First-principles data

- tetragonal NaMgAs (space group #129), +2.4% biaxial strain in the (001) plane, other dimensions held: SevenNet-0+D3(BJ) (machine-learned potential) wavenumber of the lowest-lying optical phonon at the Brillouin zone centre (negative if imaginary) 82.40 cm^-1
- RuCoNi (space group P3m1): PET-OMat-S (machine-learned potential) wavenumber of the lowest-lying optical phonon at the Brillouin zone centre (negative if imaginary) 115.6 cm^-1
- hexagonal zirconium nitride (space group #194), -3% biaxial strain in the (0001) plane: r²SCAN wavenumber of the lowest-lying optical phonon at the Brillouin zone centre (negative if imaginary) 188.9 cm^-1
- rhombohedral antimony sulfide (space group #166), +2.4% biaxial strain in the (0001) plane: PET-OMat-S+D3(BJ) (machine-learned potential) wavenumber of the lowest-lying optical phonon at the Brillouin zone centre (negative if imaginary) 51.20 cm^-1
- tetragonal cupric oxide (space group #131), +2% uniaxial strain along [110], other dimensions held: PET-MAD-S 1.6 (machine-learned potential) wavenumber of the lowest-lying optical phonon at the Brillouin zone centre (negative if imaginary) 171.7 cm^-1
- orthorhombic Pb$_2$ZrGeO$_6$ (space group #38), -3.6% biaxial strain in the (100) plane, other dimensions held: PBEsol wavenumber of the lowest-lying optical phonon at the Brillouin zone centre (negative if imaginary) 43.26 cm^-1, average ε$_∞$ 6.213, isotropically averaged refractive index n(λ → ∞) 2.493
- δ-TiCu, +3.6% uniaxial strain along [100], other dimensions held: PET-OMat-S (machine-learned potential) wavenumber of the lowest-lying optical phonon at the Brillouin zone centre (negative if imaginary) 185.7 cm^-1
- wurtzite gallium phosphide, +1.5% biaxial strain in the (0001) plane: PBEsol wavenumber of the lowest-lying optical phonon at the Brillouin zone centre (negative if imaginary) 74.84 cm^-1
- tetragonal InGa$_2$N$_3$ (space group #119): PBEsol wavenumber of the lowest-lying optical phonon at the Brillouin zone centre (negative if imaginary) 121.4 cm^-1
- wurtzite magnesium oxide (space group #186), +2.4% uniaxial strain along [0001]: r²SCAN wavenumber of the lowest-lying optical phonon at the Brillouin zone centre (negative if imaginary) 185.7 cm^-1
- tetragonal tungsten digermanide (space group #139), +1% biaxial strain in the (100) plane: PBEsol wavenumber of the lowest-lying optical phonon at the Brillouin zone centre (negative if imaginary) 167.4 cm^-1
- orthorhombic InAlBi$_2$ (space group #47): PET-MAD-S 1.6 (machine-learned potential) wavenumber of the lowest-lying optical phonon at the Brillouin zone centre (negative if imaginary) -26.83 cm^-1